Fm-3m Al(100) on Pnma Sb2S3(100)
functional: r2SCAN+rVV10
remark: this method failed a lab check: work of separation
work of separation: 0.94 J/m²